DFT results

formula & symmetry & method & isotropic shear modulus μ (Hill approximation) [GPa] & Young's modulus (Voigt–Reuss–Hill average) [GPa] & VRH Poisson's ratio & isotropic aggregate VP [km/s] & isotropic aggregate VS [km/s] & ΘD (elastic) [K] \\
\hline
Pt3Cu5 & P2/m & SevenNet-0 (machine-learned potential) & 58.34 & 158.2 & 0.356 & 4.333 & 2.050 & 288.4 \\